First-principles data

triclinic Sc2InAuO6 [P-1, #2]
functional: DFT (r2SCAN)
mean electronic relative permittivity: 5.287
long-wavelength refractive index (mean over directions): 2.299

hexagonal V2GeN [P63/mmc, #194]
functional: PBEsol+DMFT
largest lasting moment of a d shell in the paramagnet: 0.300 μB
largest instantaneous moment of a d shell: 1.843 μB
mass enhancement of the quasiparticles: 1.331